At the r²SCAN level, CsSrVO4 (cesium strontium vanadium oxide) (space group P2_1/m) shows a 5p orbital population per Cs atom (occupied states) of 6.0, a barycentre of the filled part of the Cs 5p band referenced to the valence band edge E_v of -6.22 eV, a 3d orbital population per V atom (occupied states) of 3.0, a barycentre of the filled part of the V 3d band referenced to the valence band edge E_v of -2.37 eV, a 2p orbital population per O atom (occupied states) of 5.0 and a barycentre of the filled part of the O 2p band referenced to the valence band edge E_v of -1.32 eV. At the r²SCAN level, K2Tl2SnO6 (space group C2/m) shows a 3p orbital population per K atom (occupied states) of 6.0, a barycentre of the filled part of the K 3p band referenced to the valence band edge E_v of -12.07 eV, a 6s orbital population per Tl atom (occupied states) of 0.8, a barycentre of the filled part of the Tl 6s band referenced to the valence band edge E_v of -4.93 eV, a 6p orbital population per Tl atom (occupied states) of 0.7 and a barycentre of the filled part of the Tl 6p band referenced to the valence band edge E_v of -2.49 eV. According to r²SCAN+rVV10, C15H15N3O3S (space group P-1) has a 2p orbital population per C atom (occupied states) of 2.8, a barycentre of the filled part of the C 2p band referenced to the valence band edge E_v of -4.69 eV, a 1s orbital population per H atom (occupied states) of 0.6, a barycentre of the filled part of the H 1s band referenced to the valence band edge E_v of -5.91 eV, a 2p orbital population per O atom (occupied states) of 4.7 and a barycentre of the filled part of the O 2p band referenced to the valence band edge E_v of -3.01 eV. According to r²SCAN+rVV10, La2SnTe5 (lanthanum tin telluride) (space group Pbam) has a 5s orbital population per Te atom (occupied states) of 1.7, a band center ε_5s − E_F of occupied Te states of -11.22 eV, a 5p orbital population per Te atom (occupied states) of 4.4 and a band center ε_5p − E_F of occupied Te states of -2.74 eV. At the r²SCAN+rVV10 level, LaBi3Se6 (lanthanum bismuth selenide) (space group P2_1/m) shows a 4p orbital population per Se atom (occupied states) of 4.6 and a barycentre of the filled part of the Se 4p band referenced to the valence band edge E_v of -2.21 eV. According to r²SCAN+U, NiCo3O8 (nickel cobalt oxide) (space group C2/m) has a 3d orbital population per Ni atom (occupied states) of 8.0, a barycentre of the filled part of the Ni 3d band referenced to the valence band edge E_v of -3.57 eV, a 3d orbital population per Co atom (occupied states) of 6.9, a barycentre of the filled part of the Co 3d band referenced to the valence band edge E_v of -3.37 eV, a 2p orbital population per O atom (occupied states) of 4.8 and a barycentre of the filled part of the O 2p band referenced to the valence band edge E_v of -2.92 eV. At the r²SCAN+rVV10 level, CsNa4Br5 (cesium sodium bromide) (space group C2/m) shows a 5p orbital population per Cs atom (occupied states) of 6.0, a barycentre of the filled part of the Cs 5p band referenced to the valence band edge E_v of -6.49 eV, a 4p orbital population per Br atom (occupied states) of 5.8 and a barycentre of the filled part of the Br 4p band referenced to the valence band edge E_v of -0.78 eV. According to r²SCAN+rVV10, C7H7Cl2CuNO (space group P-1) has a 2p orbital population per C atom (occupied states) of 2.8, a barycentre of the filled part of the C 2p band referenced to the valence band edge E_v of -5.38 eV, a 2p orbital population per O atom (occupied states) of 4.6, a barycentre of the filled part of the O 2p band referenced to the valence band edge E_v of -4.76 eV, a 3p orbital population per Cl atom (occupied states) of 5.6 and a barycentre of the filled part of the Cl 3p band referenced to the valence band edge E_v of -1.67 eV. At the r²SCAN level, intermetallic Hf6NbIn5 (space group Cmmm) shows a 5d orbital population per Hf atom (occupied states) of 3.1, a band center ε_5d − E_F of occupied Hf states of -1.72 eV, a 4d orbital population per Nb atom (occupied states) of 4.3, a band center ε_4d − E_F of occupied Nb states of -1.46 eV, a 5s orbital population per In atom (occupied states) of 1.0 and a band center ε_5s − E_F of occupied In states of -6.31 eV. According to r²SCAN, Y2IrInC (yttrium iridium indium carbide) (space group P4/mmm) has a 4d orbital population per Y atom (occupied states) of 2.0, a band center ε_4d − E_F of occupied Y states of -2.94 eV, a 5d orbital population per Ir atom (occupied states) of 7.5, a band center ε_5d − E_F of occupied Ir states of -3.42 eV, a 5s orbital population per In atom (occupied states) of 1.2 and a band center ε_5s − E_F of occupied In states of -6.13 eV. At the r²SCAN+U+rVV10 level, Cr2MoO8 (chromium molybdenum oxide) (space group Cm) shows a 3d orbital population per Cr atom (occupied states) of 3.9, a barycentre of the filled part of the Cr 3d band referenced to the valence band edge E_v of -4.25 eV, a 4d orbital population per Mo atom (occupied states) of 3.3, a barycentre of the filled part of the Mo 4d band referenced to the valence band edge E_v of -4.79 eV, a 2p orbital population per O atom (occupied states) of 4.7 and a barycentre of the filled part of the O 2p band referenced to the valence band edge E_v of -3.42 eV. According to r²SCAN, La2IrSi3 (lanthanum iridium silicide) (space group P6/mmm) has a 5d orbital population per La atom (occupied states) of 2.1, a band center ε_5d − E_F of occupied La states of -2.53 eV, a 4f orbital population per La atom (occupied states) of 0.2, a band center ε_4f − E_F of occupied La states of -1.76 eV, a 5d orbital population per Ir atom (occupied states) of 8.1 and a band center ε_5d − E_F of occupied Ir states of -2.69 eV.